Calculated properties

PBEsol predicts that a Ni monomer on Pd(111) (remark: the same calculation in r2SCAN+rVV10 missed its lab check on barriers) has an Ed (hopping, easiest direction) of 0.147 eV.
RPBE gives a single Ag atom adsorbed on clean NiAl(110) (remark: the same calculation in r2SCAN+rVV10 missed its lab check on barriers) an Ed (hopping, easiest direction) of 0.234 eV and an activation energy for adatom hopping in the second easiest direction of 0.237 eV.
r²SCAN+rVV10 gives a Pt monomer on Rh(110) (remark: this method missed its lab check on barriers; the slab's magnetism may be an artefact) an Ed (hopping, easiest direction) of 0.765 eV, an activation energy for adatom hopping in the second easiest direction of 1.597 eV and an activation barrier for atomic exchange between the adatom and the surface layer of 0.838 eV.
PBEsol predicts that a Cl monomer on Au(111) (remark: the same calculation in r2SCAN+rVV10 missed its lab check on barriers) has an Ed (hopping, easiest direction) of 0.056 eV.